DFT results

When rhombohedral Hg4SSe2Te (R3m) (ε_biax = -1.5% in the (10-10) plane) is calculated with r2SCAN meta-GGA (remark: doubtful: the k-mesh, or the interpolation on it, may be too coarse), the shortest Te–neighbor distance in the first coordination shell is 2.769 angstrom.